DFT results

Formula & Space group & Theory & Result \\
\hline
LaAuAl6 & P4/mmm & DFT (r2SCAN) & lanthanum 5d occupation number per atom 2.2; La 5d-band center vs. E_F (occupied states) -2.85 eV; lanthanum 4f occupation number per atom 0.2; La 4f-band center vs. E_F (occupied states) -1.37 eV; gold 5d occupation number per atom 9.5; Au 5d-band center vs. E_F (occupied states) -6.76 eV \\
calcium hafnium selenide CaHf4Se8 & R-3m, no. 166 & r2SCAN+rVV10 & hafnium 5d occupation number per atom 2.8; selenium 4p occupation number per atom 4.6; Se 4p-band center vs. E_F (occupied states) -4.01 eV \\
lanthanum zinc germanide LaZnGe & I4_1md, no. 109 & DFT (r2SCAN) & germanium 4s occupation number per atom 1.5; Ge 4s-band center vs. E_F (occupied states) -8.54 eV; germanium 4p occupation number per atom 3.5; Ge 4p-band center vs. E_F (occupied states) -2.23 eV \\
lithium indium tin chloride LiInSnCl4 & P2_1/m, no. 11 & r2SCAN+rVV10 & indium 5s occupation number per atom 1.9; mean energy of the filled indium 5s states measured from the valence band edge -1.85 eV; indium 5p occupation number per atom 0.8; tin 5s occupation number per atom 1.8; mean energy of the filled tin 5s states measured from the valence band edge -4.95 eV; tin 5p occupation number per atom 1.4 \\
LaAu12Al6 & R-3m & DFT (r2SCAN) & aluminum 3p occupation number per atom 2.4; Al 3p-band center vs. E_F (occupied states) -4.28 eV \\
intermetallic NbCuIn & I4mm, no. 107 & DFT (r2SCAN) & niobium 4d occupation number per atom 4.4; Nb 4d-band center vs. E_F (occupied states) -2.15 eV; copper 3d occupation number per atom 9.7; Cu 3d-band center vs. E_F (occupied states) -3.62 eV; indium 5s occupation number per atom 1.0; In 5s-band center vs. E_F (occupied states) -6.76 eV \\
La3GeS6 & Cmc2_1, no. 36 & r2SCAN+rVV10 & lanthanum 5d occupation number per atom 1.7; lanthanum 4f occupation number per atom 0.2; mean energy of the filled lanthanum 4f states measured from the valence band edge -2.45 eV; germanium 4s occupation number per atom 1.5; mean energy of the filled germanium 4s states measured from the valence band edge -8.52 eV; germanium 4p occupation number per atom 2.0 \\
intermetallic YNi2Pt3 & P6/mmm, no. 191 & DFT (r2SCAN) & yttrium 4d occupation number per atom 2.0; Y 4d-band center vs. E_F (occupied states) -3.12 eV; nickel 3d occupation number per atom 8.8; Ni 3d-band center vs. E_F (occupied states) -1.61 eV; platinum 5d occupation number per atom 9.0; Pt 5d-band center vs. E_F (occupied states) -3.86 eV \\
Hg3(SeO4)(TeO3)2 & P2_1, no. 4 & r2SCAN+rVV10 & selenium 4p occupation number per atom 1.4; mean energy of the filled selenium 4p states measured from the valence band edge -5.78 eV; oxygen 2p occupation number per atom 5.0; mean energy of the filled oxygen 2p states measured from the valence band edge -2.73 eV \\
intermetallic Mg8NiIr2 & C2/m, no. 12 & DFT (r2SCAN) & nickel 3d occupation number per atom 9.2; Ni 3d-band center vs. E_F (occupied states) -1.47 eV; iridium 5d occupation number per atom 8.8; Ir 5d-band center vs. E_F (occupied states) -2.24 eV \\
rubidium indium chromium oxide RbInCr2O8 & C2/m, no. 12 & DFT (r2SCAN) & rubidium 4p occupation number per atom 6.0; mean energy of the filled rubidium 4p states measured from the valence band edge -7.87 eV; indium 5s occupation number per atom 0.5; mean energy of the filled indium 5s states measured from the valence band edge -5.30 eV; indium 5p occupation number per atom 0.6; mean energy of the filled indium 5p states measured from the valence band edge -3.72 eV \\
CsTlUCl6 & P-31c & r2SCAN+U & uranium 5f occupation number per atom 2.7; mean energy of the filled uranium 5f states measured from the valence band edge -0.79 eV; chlorine 3p occupation number per atom 5.4; mean energy of the filled chlorine 3p states measured from the valence band edge -2.38 eV \\
intermetallic HfPdCuAl & P-6m2, no. 187 & DFT (r2SCAN) & hafnium 5d occupation number per atom 3.0; Hf 5d-band center vs. E_F (occupied states) -2.55 eV; palladium 4d occupation number per atom 9.2; Pd 4d-band center vs. E_F (occupied states) -4.04 eV; copper 3d occupation number per atom 9.6; Cu 3d-band center vs. E_F (occupied states) -3.64 eV \\
GaHfF5 & C2/c & DFT (r2SCAN) & gallium 4s occupation number per atom 1.8; mean energy of the filled gallium 4s states measured from the valence band edge -1.27 eV; gallium 4p occupation number per atom 0.5; mean energy of the filled gallium 4p states measured from the valence band edge -3.66 eV; hafnium 5d occupation number per atom 1.4; mean energy of the filled hafnium 5d states measured from the valence band edge -5.46 eV \\
CaLa4Si3O13 & P6_3, no. 173 & DFT (r2SCAN) & lanthanum 5d occupation number per atom 1.1; mean energy of the filled lanthanum 5d states measured from the valence band edge -2.40 eV; lanthanum 4f occupation number per atom 0.2; mean energy of the filled lanthanum 4f states measured from the valence band edge -1.43 eV; silicon 3p occupation number per atom 0.9; mean energy of the filled silicon 3p states measured from the valence band edge -3.74 eV \\
Zr2Ni12P7 & P-6 & DFT (r2SCAN) & zirconium 4d occupation number per atom 3.3; Zr 4d-band center vs. E_F (occupied states) -3.23 eV; nickel 3d occupation number per atom 8.8; Ni 3d-band center vs. E_F (occupied states) -2.61 eV; phosphorus 3p occupation number per atom 3.8; P 3p-band center vs. E_F (occupied states) -5.73 eV \\